Computed values

Within hybrid DFT (HSE06), ZrNbSi2Bi2 [#99] (+2.4% uniaxial strain along [001], other dimensions held) (remark: doubtful) is found to have a near-Fermi-level density of states (DOS, window half-width ≈ 0.2 eV) of 0.242 states/eV per atom.